DFT results

With r2SCAN, we obtain for CoSbTe (Pmn2_1) a theoretical band gap of 0.00 eV.
Calculations on TaMnSe5 (P2_1/m) (+0.75% strain applied along the [010] axis) with HSE06 (remark: not the ground state) yield a theoretical band gap of 0.00 eV.
With HISS, we obtain for YSc2ZnN (P4/mmm) a theoretical band gap of 0.00 eV.
With r2SCAN+D3(BJ), we obtain for C2Br6Zn (P2_1/c) (pressurized to 2 GPa) a theoretical band gap of 2.36 eV.
Calculations on As3AuO6 (C2/m) (pressurized to 2 GPa) with PBEsol (remark: doubtful: the gap is so narrow that the bands may be crossed or inverted) yield a theoretical band gap of 0.04 eV.
Calculations on zinc-blende CdS (F-43m) (+3% strain applied along the [110] axis) with mTASK yield a theoretical band gap of 2.81 eV. In experiments on unstrained CdS (sphalerite, F-43m), the band gap is 2.42 eV (298 K).
With r2SCAN, we obtain for Na2PbI4 (Imma) (Imma order with 46% unlike pairs) a theoretical band gap of 2.86 eV.
Calculations on MoNb2Se3Te3 (P3m1) with HSE06 yield a theoretical band gap of 0.00 eV.
With HSE06, we obtain for Mn2CrSe6 (C2/m) a theoretical band gap of 0.00 eV.
Calculations on Na4UO5 (I4/m) (+2.25% [001] uniaxial strain, lateral dimensions fixed) with r2SCAN0 yield a theoretical band gap of 5.06 eV.
With PBEsol, we obtain for Sr3CaZn4O8 (Pm) a theoretical band gap of 2.17 eV.
Calculations on Co2CrGaO6 (R3) ((0001) biaxial strain, ε = +1.6%) with PBEsol yield a theoretical band gap of 0.28 eV.
Calculations on As2SeTe2 (R-3m) with r2SCAN+rVV10 yield a theoretical band gap of 0.60 eV. In the lab, As2SeTe2 (amorphous) shows an optical gap of 0.83 eV (298 K, glass; edge at 15% transmission, 0.178 cm thick (absorption about 8 cm-1), optical transmission).
Calculations on C12H12S4 (P2_1/c) (pressurized to 0.5 GPa) with r2SCANh yield a theoretical band gap of 2.18 eV.
With MGGAC, we obtain for Sr2Pt4Ga3Al (P-4m2) a theoretical band gap of 0.00 eV.
Calculations on TeF6 (Im-3m) (at 6 GPa) with HSE06+D3 yield a theoretical band gap of 7.40 eV.
With PBEsol, we obtain for Ni7Ge3Si (P-6m2) a theoretical band gap of 0.00 eV.
With LDA, we obtain for ScIrCo2 (P4/mmm) a theoretical band gap of 0.00 eV.
With B1WC, we obtain for BaAg2GeS3Se (P21) a theoretical band gap of 1.52 eV.
With HSE06, we obtain for GaSbO4 (P2/c) a theoretical band gap of 3.23 eV.
Calculations on V5CuSi2 (P-4m2) with r2SCAN yield a theoretical band gap of 0.00 eV.
Calculations on LiSb3O4Br2 (Amm2) ((100) biaxial strain, ε = +1%) with MS1 yield a theoretical band gap of 1.89 eV.
Calculations on CaLaInSn (Amm2) with r2SCAN+SOC yield a theoretical band gap of 0.00 eV.
Calculations on D03 Mn3Si ((001) biaxial strain, ε = +1%) with r2SCAN+SOC yield a theoretical band gap of 0.00 eV. As measured, unstrained Mn3Si (Fm-3m) has a band gap of 0 eV (metallic, no gap).